DFT results

At the RPBE on r²SCAN geometries level, a palladium dopant on a silicon site (Pd_Si) in ruthenium monosilicide (RuSi) in Pm-3m, cubic (remark: not checked against measurements; may not be converged with the cell's size) shows a solution energy of Pd relative to bulk Pd and bulk Si of 1.69 eV.
At the DD-PBE0 on r²SCAN geometries level, an W atom inserted into amorphous LaAlO3 (charge +6, Fermi level at mid-gap, mean over cells' lowest sites) (remark: not checked against measurements; a learned potential made the glass) shows a solution energy relative to a free W atom of -6.64 eV.
At the rev-vdW-DF2 on r²SCAN+rVV10 geometries level, one He atom in amorphous WO3 network (at one cell's lowest site, centred 3.01 Å from the nearest atom of the undisturbed glass, closest contact He to O 3.02 Å) (remark: not checked against measurements; a learned potential made the glass; its cells are open ones, with large voids) shows a solution energy (relative to the free gas, negative if bound) of -0.04 eV.
According to PBEsol on r²SCAN geometries, Rh interstitial in hydrogenated amorphous silicon carbonitride (a-SiCN:H, 21 at.% H) (charge +3, Fermi level at mid-gap, mean over cells' lowest sites) (remark: not checked against measurements; the glass is a bond-switching model; the guest binds to a flaw of the glass in some cells) has a solution energy with bulk rhodium as the reference state of 3.04 eV and a solution energy relative to a free Rh atom of -3.64 eV.
According to RPBE on r²SCAN geometries, niobium at an interstitial site (Nb_i) in vanadium(III) nitride (VN) in P-6m2, hexagonal (remark: not checked against measurements; it pushes an atom of V off its site) has an E_sol(Nb) vs. bulk Nb of 9.25 eV.
According to DFT-r2SCAN, the bound F–vacancy pair, with the vacancy on the Ta site, in Ta4N5 in I4/m, tetragonal (F next to 2 Ta and 3 N, including the vacancy's formation, F taken from F2 gas, removed Ta referred to the pure element) (remark: not checked against measurements) has a solution energy without ZPE correction of 0.89 eV and a ZPE-corrected solution energy of 0.94 eV.
At the DFT-r2SCAN level, an extra Y atom in amorphous Ta75Si25 (relaxed from the largest voids, mean over sites) (remark: not checked against measurements; a learned potential made the glass) shows a solution energy with bulk yttrium as the reference state of 3.08 eV.
At the HSE06 on r²SCAN geometries level, an interstitial Sn atom in amorphous SiOC with 9% C and no H (charge 0, mean over cells' lowest sites) (remark: not checked against measurements; the glass is a bond-switching model) shows a solution energy relative to a free Sn atom of -1.85 eV.
At the DFT-r2SCAN level, S trapped at a vacancy of Mo in Mo2C in Pbcn (S next to 4 Mo and 2 C, host C displaced off the lattice sites, including the vacancy's formation, S taken from S2 gas, removed Mo referred to the pure element) (remark: not checked against measurements) shows a solution energy without ZPE correction of 2.03 eV and a ZPE-corrected solution energy of 2.06 eV.
At the RPBE on r²SCAN geometries level, a calcium dopant on a titanium site (Ca_Ti) in titanium disilicide (TiSi2) in Fddd, orthorhombic (remark: not checked against measurements) shows a solution energy of Ca relative to bulk Ca and bulk Ti of 3.52 eV.
According to PBEsol on r²SCAN geometries, a calcium dopant on a tantalum site (Ca_Ta) in ditantalum carbide (Ta2C) in P-3m1, trigonal (rich limits set by the pure elements or spontaneous vacancies, ignoring other compounds) (remark: not checked against measurements) has a solution energy of Ca under Ta-rich conditions, relative to bulk Ca of 3.55 eV and a solution energy of Ca under C-rich conditions, relative to bulk Ca of 2.55 eV.
At the RPBE on r²SCAN geometries level, iron at an interstitial site (Fe_i) in molybdenum monophosphide (MoP) in P-6m2, hexagonal (remark: not checked against measurements) shows an E_sol(Fe) vs. bulk Fe of 3.10 eV.
At the DFT-r2SCAN level, an Ba atom inserted into amorphous Si2N2O (charge +2, Fermi level at mid-gap, mean over cells' lowest sites) (remark: not checked against measurements; a learned potential made the glass) shows a solution energy with bulk barium as the reference state of -1.64 eV and a solution energy relative to a free Ba atom of -3.66 eV.
According to PBEsol on r²SCAN geometries, a silver dopant on a niobium site (Ag_Nb) in niobium(IV) carbide (NbC) in Fm-3m, cubic (remark: not checked against measurements; the ideal crystal is unstable in this method) has a solution energy of Ag relative to bulk Ag and bulk Nb of 6.01 eV.
According to DFT-r2SCAN, a beryllium dopant on a nitrogen site (Be_N) in divanadium nitride (V2N) in P-31m, trigonal (the lowest of the inequivalent sites) (remark: not checked against measurements) has a Be impurity formation energy, referenced to bulk Be and N2 of 4.70 eV.
At the PBEsol on r²SCAN geometries level, a chromium dopant on a hafnium site (Cr_Hf) in hafnium diboride (HfB2) in P6/mmm, hexagonal (rich limits set by the pure elements or spontaneous vacancies, ignoring other compounds) (remark: not checked against measurements; may not be converged with the cell's size) shows a solution energy of Cr under Hf-rich conditions, relative to bulk Cr of 3.42 eV and a solution energy of Cr under B-rich conditions, relative to bulk Cr of 0.19 eV.
At the RPBE on r²SCAN geometries level, an antimony dopant on a tantalum site (Sb_Ta) in AlTa2C in P63/mmc, hexagonal (remark: not checked against measurements) shows a solution energy of Sb relative to bulk Sb and bulk Ta of 4.44 eV.
According to RPBE on r²SCAN geometries, Sb on Si's site in NiSi in Pnma (rich limits set by the pure elements or spontaneous vacancies, ignoring other compounds) (remark: not checked against measurements) has a solution energy of Sb under Ni-rich conditions, relative to bulk Sb of 0.66 eV and a solution energy of Sb under Si-rich conditions, relative to bulk Sb of 1.59 eV.
According to DD-PBE0 on r²SCAN geometries, an Rh atom inserted into amorphous La2O3 (charge -1, Fermi level at mid-gap, mean over cells' lowest sites) (remark: not checked against measurements; a learned potential made the glass; the glass settled further in some cells) has a solution energy relative to a free Rh atom of -2.48 eV.
According to DFT-r2SCAN, an antimony dopant on a silicon site (Sb_Si) in nickel disilicide (NiSi2) in Fm-3m, cubic (rich limits set by the pure elements or spontaneous vacancies, ignoring other compounds) (remark: not checked against measurements) has a solution energy of Sb under Ni-rich conditions, relative to bulk Sb of 1.96 eV and a solution energy of Sb under Si-rich conditions, relative to bulk Sb of 2.13 eV.
At the DFT-r2SCAN level, boron at an interstitial site (B_i) in vanadium aluminium carbide (V2AlC) in P63/mmc, hexagonal (most stable site, B next to 3 Al and 3 V, B taken from α-rhombohedral B) (remark: not checked against measurements) shows a solution energy without ZPE correction of 1.82 eV.
At the r²SCAN+rVV10 level, one H2 molecule in amorphous GeSe (at one cell's lowest site, centred 2.91 Å from the nearest atom of the undisturbed glass, closest contact H to Se 2.75 Å) (remark: not checked against measurements; a learned potential made the glass) shows a solution energy (relative to the free gas, negative if bound) of -0.01 eV and a zero-point correction to the dissolution energy of 0.07 eV.
According to RPBE on r²SCAN geometries, gallium at an interstitial site (Ga_i) in niobium(III) nitride (NbN) in P-6m2, hexagonal (remark: not checked against measurements) has an E_sol(Ga) vs. bulk Ga of 9.44 eV.
According to RPBE on r²SCAN geometries, an iridium dopant on a gold site (Ir_Au) in gold dialuminide (AuAl2) in Fm-3m, cubic (remark: not checked against measurements) has a solution energy of Ir relative to bulk Ir and bulk Au of -1.21 eV.